Task: estimate the PBEsol result for ordered Cs1.5Rb0.5NiO2 (space group #38) (remark: doubtful).
Answer: hole effective mass mh* harmonically averaged over directions 2.324 m0

Q: What does HISS give for HfTiSe3S (space group C2)?
A: The computed band gap is 1.0 eV.

Q: What does r2SCAN give for Al6MoNb (space group #65)?
A: The near-Fermi-level density of states (DOS, window half-width ≈ 0.2 eV) is 0.363 states/eV per atom.

Q: What does PBEsol0 give for ordered K0.5Rb0.5MgBi (space group #99)?
A: The volume per atom is 34 A^3/atom.